Formula & Case & Method & Remark & Binding energy of the Rh 3d5/2 photoemission line (zero at the Fermi level, calibrated using one measured line) [eV] & XPS chemical shift of Rh 3d5/2 from the substrate component [eV] \\
\hline
clean Rh(111) & surface Rh atom (bonded to 9 Rh, and to O of the adsorbate; 0.1 Å above the adsorbate-free surface's top heavy atom; one of 3 alike) beside reacted N2O (split into N2 (on Rh) and O (on Rh)), adsorbed at a surface density of 1.01 × 10¹⁴ per cm² & RPBE ΔSCF on r²SCAN+rVV10 geometries & other products may be lower & 307.08 & -0.14 \\